Compound; Case; Theory; Remark; Result
amorphous InGaZnO4; "O atom (bonded to 1 Ga and 3 Zn; 2.88 Å from the defect) at an O vacancy holding one H (charge +1; as H on metal; the missing O was bonded to 1 In, 1 Ga and 2 Zn; nearest metals Ga at 2.0 Å, Zn at 2.2 Å, Zn at 2.4 Å, In at 3.0 Å and Ga at 3.1 Å)"; r2SCAN; "such values missed their lab check; a learned potential made the glass"; "nuclear quadrupole coupling constant C_Q of ¹⁷O 1.48 MHz; electric-field-gradient (EFG) asymmetry η 0.68"
amorphous In-Zn mixed oxide with a molar In-to-Zn ratio of 1:3; "O atom (bonded to 2 In and 2 Zn; 3.41 Å from the defect) at an O vacancy (charge 0; the missing O was bonded to 1 In and 3 Zn; nearest metals Zn at 1.7 Å, Zn at 1.9 Å, In at 2.2 Å, Zn at 2.4 Å and Zn at 3.1 Å)"; HSE06 on r²SCAN geometries; "such values missed their lab check; a learned potential made the glass; it may ionize in a larger cell"; nuclear quadrupole coupling constant C_Q of ¹⁷O 0.86 MHz
amorphous Ga-Zn mixed oxide with a molar Ga-to-Zn ratio of 1:5; "O atom (bonded to 4 Zn; 3.65 Å from the defect) at interstitial H (charge -1; as a hydroxyl; nearest metals Zn at 2.4 Å, Zn at 2.4 Å, Zn at 2.6 Å, Zn at 2.6 Å and Zn at 2.7 Å)"; r2SCAN; "such values missed their lab check; a learned potential made the glass; metals trap two of the electrons, and in HSE06 such forms are almost never as stable as charge +1; includes a lasting rearrangement of the glass; the sign means little, as η is near 1"; "nuclear quadrupole coupling constant C_Q of ¹⁷O -2.55 MHz; electric-field-gradient (EFG) asymmetry η 0.97"
a-In–Ga–Zn–O with cation ratio In:Ga:Zn = 2:1:1; "O atom (bonded to 2 In and 1 Ga; 2.76 Å from the defect) at an O vacancy (charge 0; the missing O was bonded to 3 In and 1 Zn; nearest metals Zn at 1.8 Å, In at 1.9 Å, In at 2.1 Å, In at 2.2 Å and In at 3.6 Å)"; HSE06 on r²SCAN geometries; "such values missed their lab check; a learned potential made the glass; includes a lasting rearrangement of the glass"; nuclear quadrupole coupling constant C_Q of ¹⁷O 4.63 MHz
amorphous In-Ga-Zn oxide (In:Ga:Zn = 3:1:1); "O atom (bonded to 4 In; 3.39 Å from the defect) at interstitial H (charge +1; as a hydroxyl; nearest metals Zn at 2.4 Å, In at 2.6 Å, Ga at 2.7 Å, In at 3.1 Å and In at 3.1 Å)"; r2SCAN; "such values missed their lab check; a learned potential made the glass"; "nuclear quadrupole coupling constant C_Q of ¹⁷O -1.91 MHz; electric-field-gradient (EFG) asymmetry η 0.63"
a-In–Ga–Zn–O with cation ratio In:Ga:Zn = 2:1:2; "O atom (bonded to 2 In and 2 Zn; 3.11 Å from the defect) at an O vacancy (charge 0; the missing O was bonded to 2 In and 2 Zn; nearest metals Zn at 1.8 Å, In at 1.9 Å, Zn at 2.2 Å, In at 2.5 Å and In at 2.9 Å)"; r2SCAN; "such values missed their lab check; a learned potential made the glass; it may ionize in a larger cell"; "nuclear quadrupole coupling constant C_Q of ¹⁷O -2.26 MHz; electric-field-gradient (EFG) asymmetry η 0.88"
amorphous In-Ga-Zn oxide (In:Ga:Zn = 5:1:6); "O atom (bonded to 2 In and 2 Zn; 2.90 Å from the defect) at an O vacancy holding two H (charge 0; as two H on metals; the missing O was bonded to 2 In and 1 Ga; nearest metals Ga at 1.8 Å, In at 2.1 Å, Zn at 3.0 Å, In at 3.2 Å and Zn at 3.4 Å)"; r2SCAN; "such values missed their lab check; a learned potential made the glass; includes a lasting rearrangement of the glass"; "nuclear quadrupole coupling constant C_Q of ¹⁷O 2.21 MHz; electric-field-gradient (EFG) asymmetry η 0.68"
amorphous In-Ga-Zn oxide (In:Ga:Zn = 5:1:3); O atom (bonded to 3 In at 2.04 to 2.12 Å), defect-free, quenched sample 2; HSE06 on r²SCAN geometries; "such values missed their lab check; a learned potential made the glass"; nuclear quadrupole coupling constant C_Q of ¹⁷O 5.14 MHz
a-In–Ga–Zn–O with cation ratio In:Ga:Zn = 3:1:2; "O atom (bonded to 1 In, 1 Ga and 2 Zn; 3.65 Å from the defect) at interstitial H (charge +1; as a hydroxyl; nearest metals In at 2.6 Å, In at 2.7 Å, In at 2.7 Å, Zn at 2.9 Å and Ga at 3.0 Å)"; HSE06 on r²SCAN geometries; "such values missed their lab check; a learned potential made the glass; the structure isn't a minimum in HSE06"; nuclear quadrupole coupling constant C_Q of ¹⁷O 3.67 MHz
amorphous In-Zn mixed oxide with a molar In-to-Zn ratio of 1:5; "O atom (bonded to 1 In and 3 Zn; 3.04 Å from the defect) at an O vacancy holding one H (charge -1; as H on metal; the missing O was bonded to 1 In and 3 Zn; nearest metals Zn at 1.8 Å, Zn at 2.2 Å, In at 2.3 Å, Zn at 2.5 Å and Zn at 3.1 Å)"; LAK on r²SCAN geometries; "such values missed their lab check; a learned potential made the glass; it may ionize in a larger cell; metals trap two of the electrons, and in HSE06 such forms are almost never as stable as charge +1"; nuclear quadrupole coupling constant C_Q of ¹⁷O -2.52 MHz
amorphous In-Zn mixed oxide with a molar In-to-Zn ratio of 2:1; "O atom (bonded to 3 In and 1 Zn; 3.73 Å from the defect) at an O vacancy holding one H (charge +1; as H on metal; the missing O was bonded to 3 In; nearest metals In at 2.0 Å, In at 2.1 Å, In at 2.8 Å, In at 3.3 Å and In at 3.7 Å)"; HSE06 on r²SCAN geometries; "such values missed their lab check; a learned potential made the glass"; nuclear quadrupole coupling constant C_Q of ¹⁷O 2.79 MHz
a-In–Ga–Zn–O with cation ratio In:Ga:Zn = 1:3:2; O atom (bonded to 3 Ga at 1.86 to 1.93 Å), defect-free, melt-quenched sample 5; LAK on r²SCAN geometries; "such values missed their lab check; a learned potential made the glass"; nuclear quadrupole coupling constant C_Q of ¹⁷O 5.34 MHz
a-In–Ga–Zn–O with cation ratio In:Ga:Zn = 4:2:3; "O atom (bonded to 2 In, 1 Ga and 1 Zn; 2.79 Å from the defect) at an O vacancy holding two H (charge 0; as two H on metals; the missing O was bonded to 4 In; nearest metals In at 2.1 Å, In at 2.2 Å, In at 2.6 Å, In at 2.6 Å and In at 3.3 Å)"; HSE06 on r²SCAN geometries; "such values missed their lab check; a learned potential made the glass"; nuclear quadrupole coupling constant C_Q of ¹⁷O -2.80 MHz
a-In–Ga–Zn–O with cation ratio In:Ga:Zn = 2:2:1; "O atom (bonded to 4 In; 3.00 Å from the defect) at interstitial H (charge -1; as H on metal; nearest metals Ga at 1.6 Å, In at 2.7 Å, Zn at 2.8 Å, In at 3.1 Å and Ga at 3.5 Å)"; HSE06 on r²SCAN geometries; "such values missed their lab check; a learned potential made the glass; usually not the lowest form at this charge; includes a lasting rearrangement of the glass"; nuclear quadrupole coupling constant C_Q of ¹⁷O -2.22 MHz
a-In–Ga–Zn–O with cation ratio In:Ga:Zn = 1:3:6; "O atom (bonded to 1 In, 1 Ga and 1 Zn; 2.25 Å from the defect) at an O vacancy holding two H (charge +2; as one H on metal and a hydroxyl; the missing O was bonded to 1 Ga and 3 Zn; nearest metals Ga at 1.8 Å, Zn at 2.1 Å, Zn at 2.3 Å, Zn at 2.8 Å and Zn at 3.3 Å)"; r2SCAN; "such values missed their lab check; a learned potential made the glass; the structure isn't a minimum in HSE06"; "nuclear quadrupole coupling constant C_Q of ¹⁷O 3.94 MHz; electric-field-gradient (EFG) asymmetry η 0.24"
amorphous Ga2O3 (a-Ga2O3); "O atom (bonded to 3 Ga; 3.14 Å from the defect) at interstitial H (charge -1; as a hydroxyl; nearest metals Ga at 2.5 Å, Ga at 2.5 Å, Ga at 2.6 Å, Ga at 2.7 Å and Ga at 2.7 Å)"; LAK on r²SCAN geometries; "such values missed their lab check; a learned potential made the glass; metals trap two of the electrons, and in HSE06 such forms are almost never as stable as charge +1; includes a lasting rearrangement of the glass"; nuclear quadrupole coupling constant C_Q of ¹⁷O 3.80 MHz
amorphous In-Ga mixed oxide with a molar In-to-Ga ratio of 1:5; O atom (bonded to 1 In and 2 Ga at 1.84 to 2.13 Å), defect-free, melt-quenched sample 2; r2SCAN; "such values missed their lab check; a learned potential made the glass"; "nuclear quadrupole coupling constant C_Q of ¹⁷O 5.41 MHz; electric-field-gradient (EFG) asymmetry η 0.63"
a-In–Ga–Zn–O with cation ratio In:Ga:Zn = 1:1:2; O atom (bonded to 1 In and 3 Zn at 2.00 to 2.12 Å), defect-free, melt-quenched sample 2; LAK on r²SCAN geometries; "such values missed their lab check; a learned potential made the glass"; nuclear quadrupole coupling constant C_Q of ¹⁷O 4.16 MHz
amorphous In-Ga-Zn oxide (In:Ga:Zn = 1:1:4); "O atom (bonded to 4 Zn; 2.85 Å from the defect) at an O vacancy holding one H (charge +1; as H on metal; the missing O was bonded to 1 In, 1 Ga and 2 Zn; nearest metals Ga at 1.9 Å, Zn at 2.0 Å, In at 2.5 Å, Zn at 2.6 Å and Zn at 3.3 Å)"; r2SCAN; "such values missed their lab check; a learned potential made the glass"; "nuclear quadrupole coupling constant C_Q of ¹⁷O -2.50 MHz; electric-field-gradient (EFG) asymmetry η 0.62"
a-In–Ga–Zn–O with cation ratio In:Ga:Zn = 1:2:1; "O atom (bonded to 2 Ga and 1 Zn; 3.92 Å from the defect) at interstitial H (charge +1; as a hydroxyl; nearest metals Ga at 2.4 Å, Ga at 2.4 Å, Ga at 2.7 Å, Ga at 2.8 Å and Ga at 3.2 Å)"; LAK on r²SCAN geometries; "such values missed their lab check; a learned potential made the glass; includes a lasting rearrangement of the glass"; nuclear quadrupole coupling constant C_Q of ¹⁷O 5.55 MHz